Simulation summary

With r2SCAN, we obtain for Nd3Ni13B2 [No. 191] an avg. Bader charge (Nd) of 1.51 e, an avg. Bader charge (Ni) of -0.29 e and an avg. Bader charge (B) of -0.35 e.
With r2SCAN, we obtain for Sc4Pd2ZnAl [No. 166] an avg. Bader charge (Sc) of 1.52 e, an avg. Bader charge (Pd) of -1.95 e, an avg. Bader charge (Zn) of -1.25 e and an avg. Bader charge (Al) of -0.91 e.
Calculations on Na3CeNp2N6 [No. 12] with r2SCAN yield an avg. Bader charge (Na) of 0.84 e, an avg. Bader charge (Ce) of 2.00 e, an avg. Bader charge (Np) of 2.24 e and an avg. Bader charge (N) of -1.50 e.
Calculations on GdRuSi [No. 129] with r2SCAN yield an avg. Bader charge (Gd) of 1.39 e, an avg. Bader charge (Ru) of -1.05 e and an avg. Bader charge (Si) of -0.34 e.
Calculations on C16H16N2S2 [No. 2] with r2SCAN+rVV10 yield an avg. Bader charge (C) of 0.06 e, an avg. Bader charge (H) of 0.11 e, an avg. Bader charge (N) of -1.29 e and an avg. Bader charge (S) of -0.05 e.
With r2SCAN+rVV10, we obtain for La6Sb3Te2Se [No. 12] an avg. Bader charge (La) of 1.56 e, an avg. Bader charge (Sb) of -1.70 e, an avg. Bader charge (Te) of -1.40 e and an avg. Bader charge (Se) of -1.48 e.
With r2SCAN, we obtain for YScPd6 [No. 123] an avg. Bader charge (Y) of 1.73 e, an avg. Bader charge (Sc) of 1.67 e and an avg. Bader charge (Pd) of -0.57 e.
Calculations on Ca2(O2)Br3 [C2/m] with r2SCAN+rVV10 yield an avg. Bader charge (Ca) of 1.59 e, an avg. Bader charge (O) of -0.41 e and an avg. Bader charge (Br) of -0.78 e.